Calculated properties

antiperovskite Mn<sub>3</sub>InN in #221
functional: HSE06
mean atomic volume: 16 Å^3/atom

In-Li-Sn compound InLiSn in #216
functional: HSEsol
calculated band gap E<sub>g</sub>: 0.0 eV

Mo<sub>2</sub>SSe<sub>2</sub>Te in #6, biaxially strained by -1% in the (001) plane
functional: HSE06+D3
maximum distance from Se to its first-shell neighbors: 2.511 Å
strain perpendicular to the (001) plane: 0.584 %

RbCu3TeSe in P3m1
functional: WC
hole effective mass m<sub>h</sub>* harmonically averaged over directions: 0.447 m0

Na2O in Pnma
functional: LDA
remark: doubtful: it includes the strain energy of another functional's geometry
heat of formation: -1.4 eV/atom
measured: Na2O (Fm-3m): formation enthalpy = -414.22 kJ/mol, or -1.431 eV/atom (298.15 K)

Mg2CuInSe4 in I-42m
functional: PET-OMAD-S (machine-learned potential)
heat of formation: -0.8 eV/atom

ordered Ga<sub>0.5</sub>Al<sub>0.5</sub>N in #156, biaxially strained by -1.2% in the (10-10) plane
functional: r2SCAN
mean atomic volume: 11 Å^3/atom

Zr-Pt-Cu compound ZrPt<sub>2</sub>Cu in #139
functional: AM05
remark: doubtful: it includes the strain energy of another functional's geometry
heat of formation: -0.8 eV/atom